DFT results

Formula	Symmetry	System	Functional	Remark	Result
hydroxylated m-ZrO2(-111) slab with 4.5 bridge-bonded OH per nm² of surface	-	surface Zr atom (bonded to 6 O, and to N of the adsorbate; 1.6 Å below the adsorbate-free surface's top heavy atom) beside intact adsorbed imidazole, 0.75 nm⁻² coverage	r2SCAN+rVV10	-	shortest bond length Zr-O 2.05 Å; longest bond length Zr-O 2.33 Å; bond length Zr-N (to the adsorbate) 2.40 Å
wurtzite aluminum nitride	-	defect pair of a N monovacancy and a Si substitutional on Al, total magnetic moment 1 μB for q = -1 and 0 μB for q = -2, metastable configuration at q = -2	HISS	one charge is never the lowest (negative U); such values missed their lab check	relaxation energy (charge -1, from the geometry of charge -2) 0.79 eV; Huang Rhys factor (charge -1, from the geometry of charge -2) 13; effective phonon energy (charge -1, along the -1/-2 configuration coordinate) 54 meV; relaxation energy (charge -2, from the geometry of charge -1) 0.76 eV; Huang Rhys factor (charge -2, from the geometry of charge -1) 12; effective phonon energy (charge -2, along the -1/-2 configuration coordinate) 54 meV
amorphous In-Ga-Zn-O (In:Ga:Zn = 5:1:3)	-	O atom (neighbours Ga at 1.82 Å (which has 4 O), Zn at 1.94 Å (4 O), Zn at 2.10 Å (5 O)), no defects, quench #5, broadening = 1 eV, energy calibrated to expt. ZnO peak	r2SCAN with a full core hole	not checked against measurements; a learned potential made the glass	peak cross-section of the O K-edge absorption (1st of 2 peaks) 1.03 Mb; peak cross-section of the O K-edge absorption (2nd of 2 peaks) 0.85 Mb
HfO2	Pca21	La on Hf's site next to interstitial H, charge +1, spin 1/2, about C1 symmetry, nucleus: Hf with 7 O at 2.02 to 2.24 Å, 2.11 Å from the atom with the most spin	PBEsol on HSE06 geometries	a lower, rearranged state exists; the electron may be partly the host's own	net spin on the atom (in its Voronoi cell) -0.008 electrons
reaction Zr(cyclo[C(CH3)CHCCHCH])(CH3O)(MeCp)(CH3)* → Zr(CH3O)(MeCp)(CH3)* + cyclo[C(CH3)CHCCHCH]* on Al-terminated D023-ZrAl3(110)	-	-	harmonic transition-state theory on optB88-vdW//rev-vdW-DF2	the same calculation in rev-vdW-DF2 missed its lab check on barriers	log10 of the forward rate constant in s⁻¹ (200 °C) 8.7; log10 of the forward rate constant in s⁻¹ (300 °C) 9.7; log10 of the forward rate constant in s⁻¹ (400 °C) 10.4; log10 of the backward rate constant in s⁻¹ (300 °C, per site at unit coverages) 9.2
perovskite SrZrO3 with 1 Si for Zr in 8 formula units	-	stress-free, space group R-3, pseudocubic axes a ≤ b ≤ c, single domain at 0 K and fixed strain	LDA	the same calculation in r2SCAN+rVV10 missed its lab check	lowest principal static permittivity 32.1; middle principal static permittivity 32.1; highest principal static permittivity 70.4
amorphous In-Zn oxide (In:Zn = 1:2)	-	O atom (neighbours Zn at 1.92 Å (which has 4 O), Zn at 1.98 Å (4 O), Zn at 1.98 Å (4 O), Zn at 1.99 Å (4 O)), defect-free, quenched sample 7, rearranged to a lower form, 1 eV broadening, energy scale calibrated to ZnO's measured peak	r2SCAN with a full core hole	such values missed their lab check; a learned potential made the glass	onset of the O K-edge absorption (where the cross-section reaches 0.25 Mb) 532.11 eV; centroid of the O K-edge absorption (over 528 to 548 eV) 538.95 eV; peak energy of the O K-edge absorption (1st of 3 peaks) 534.3 eV; peak energy of the O K-edge absorption (2nd of 3 peaks) 541.6 eV; peak energy of the O K-edge absorption (3rd of 3 peaks) 547.1 eV
the reaction Ni(Me-amd)2* → Ni(Me-amd)* + Me-amd* on Al/Ni-terminated NiAl(110) precovered with 1.8 CH3CH(CH2)CH3 per nm²	-	1.64 nm² cell, Me-amd: N,N'-dimethylacetamidinate	rev-vdW-DF2	-	Ni-N distance in the transition state (breaking bond) 2.89 Å; magnitude of the transition state's imaginary frequency (rigid slab) 92 cm-1; net Bader charge on the adsorbate in the transition state -1.62 e; zero-point correction to the forward barrier -0.05 eV